DFT-PBEsol predicts that SrAgIn in Imm2, orthorhombic (-0.75% biaxial strain in the (001) plane) has a lowest optical phonon frequency at Γ (imaginary shown as negative) of 64.48 cm⁻¹. r2SCAN+rVV10 predicts that TlTeH in P-1, triclinic (+1.6% biaxial strain in the (100) plane) (remark: doubtful: the result may have an error that comes from the set-up or the analysis) has a lowest optical phonon frequency at Γ (imaginary shown as negative) of -138.9 cm⁻¹. DFT-r2SCAN predicts that NaCaLaF6 in P3 (-1% biaxial strain in the (0001) plane) has a lowest optical phonon frequency at Γ (imaginary shown as negative) of 97.52 cm⁻¹, an average electronic part of the relative permittivity of 2.366, a mean long-wavelength refractive index of 1.538 and a birefringence (ne − no) of 0.025. DFT-HSE06 gives Nb2GaC MAX phase in P6_3/mmc, hexagonal (+1.5% biaxial strain in the (0001) plane) a lowest optical phonon frequency at Γ (imaginary shown as negative) of 84.90 cm⁻¹. SevenNet-0 (machine-learned potential) gives La2GaAl2Ge in P-6m2, hexagonal (+0.5% biaxial strain in the (0001) plane) a lowest optical phonon frequency at Γ (imaginary shown as negative) of 53.91 cm⁻¹. rev-vdW-DF2 predicts that S in Cmcm, orthorhombic has a lowest optical phonon frequency at Γ (imaginary shown as negative) of 63.32 cm⁻¹. DFT-r2SCAN gives Ta2PtPd in Cmmm, orthorhombic (+0.5% biaxial strain in the (001) plane) a lowest optical phonon frequency at Γ (imaginary shown as negative) of 60.29 cm⁻¹. HISS predicts that WRu3Al2 in P4/mmm, tetragonal (+2% biaxial strain in the (100) plane) has a lowest optical phonon frequency at Γ (imaginary shown as negative) of 109.7 cm⁻¹. DFT-HSE06 gives Cd2Hg2ZnS5 in I-4m2 (-1% biaxial strain in the (001) plane) a lowest optical phonon frequency at Γ (imaginary shown as negative) of 28.62 cm⁻¹. DFT-PBEsol gives Nb2CuCS2 in P3m1 (at 2.5 GPa) a lowest optical phonon frequency at Γ (imaginary shown as negative) of 100.6 cm⁻¹. DFT-r2SCAN gives ZrVW2 in P4/mmm, tetragonal (on the lattice of NbVW2) a lowest optical phonon frequency at Γ (imaginary shown as negative) of 91.82 cm⁻¹, a phonon-limited basal-plane resistivity at 300 K of 17.74 uOhm cm, an e-ph resistivity at 300 K (I ∥ c) of 21.85 uOhm cm, an electron-phonon interaction constant lambda of 0.998 and a conduction-electron mean free path at 300 K of 3.221 nm. DFT-HSE06 gives BaMgAg2 in R-3m, rhombohedral a lowest optical phonon frequency at Γ (imaginary shown as negative) of 61.64 cm⁻¹. PET-OMat-S (machine-learned potential) predicts that CuAl2PS2 in I-4m2 has a lowest optical phonon frequency at Γ (imaginary shown as negative) of 84.66 cm⁻¹, a direction-averaged lattice contribution to the thermal conductivity at 300 K of 7.643 W/m·K, a lattice thermal conductivity perpendicular to the c axis at 300 K of 9.287 W/m·K, a c-axis lattice thermal conductivity at 300 K of 4.354 W/m·K and a mean κ_lat of the monoisotopic crystal at T = 300 K of 7.677 W/m·K. DFT-r2SCAN predicts that W2Ti in Cmcm, orthorhombic has a lowest optical phonon frequency at Γ (imaginary shown as negative) of 118.5 cm⁻¹. HSE12 predicts that Mg2ScNi3 in P4/mmm, tetragonal has a lowest optical phonon frequency at Γ (imaginary shown as negative) of 115.4 cm⁻¹. DFT-PBEsol predicts that Mg2SiSe4 in Fd-3m, cubic has a lowest optical phonon frequency at Γ (imaginary shown as negative) of 63.05 cm⁻¹.